DFT results

Calculations on the copper selenide CuSe (space group No. 59) with r2SCAN+rVV10, from the optical spectrum yield a plasma energy of the free electrons of 5.19 eV. With r2SCAN, from the optical spectrum, we obtain for the barium nickel phosphide BaNiP (space group No. 187) a plasma energy of the free electrons of 3.95 eV. Calculations on KNb3O7 (space group I-4m2) (wavelength: 633, thickness: 200) with PBEsol, from the optical spectrum yield a plasma energy of the free electrons of 3.78 eV. Calculations on the lead niobium selenide PbNbSe2 (space group No. 187) with r2SCAN, from the optical spectrum yield a plasma energy of the free electrons of 4.20 eV.